First-principles data

TaPt2S2Se4 (space group Cm), sheet, 2 layers | v2-sregTM (remark: doubtful) | work function Φ 4.91 eV
Na₂Cd₂PSb (space group Cm) | TASK | absorption edge at α = 10 μm⁻¹ 2.272 eV | R(589 nm) 29.43 % | real refractive index (589 nm) 3.337 | extinction coefficient at 589 nm 0.321 | real refractive index (193 nm) 1.200 | extinction coefficient at 193 nm 2.195
γ′-TaCo₃, Cu substitutional on Co (Cu_Co), on 1 of 24 sublattice sites | DFT-HSE06 | ΔE_sub 0.31 eV
Ge₂STe (space group R3m), (11-20) face, 6.0 Å slab | optB86b-vdW | E_vac − E_CBM 4.33 eV
Cs₃AgF₄ (space group Immm), (100) face, 6.0 Å slab | DFT-HSE06 | calculated smallest direct gap 2.683 eV
V₄Mo₅ (space group I4/mmm), (110) face, 19.4 Å slab | HSEsol (remark: doubtful: it includes the strain energy of another functional's geometry) | surface energy γ 3.21 J/m2
Si (elemental silicon) (space group P222₁), substitutional B (B_Si) (site 7 of 7), on 1 of 36 sublattice sites | GAM (remark: doubtful: it includes the strain energy of another functional's geometry) | ΔE_sub 1.51 eV
Ga₄Al₄Te₃Se₅ (space group P3m1), Sb substitutional on Se (Sb_Se) (site 2 of 5), on 1 of 20 sublattice sites | r2SCAN+D4 | net spin magnetisation per cell 1 Bohr magnetons | largest atomic spin magnetic moment 0.181 Bohr magnetons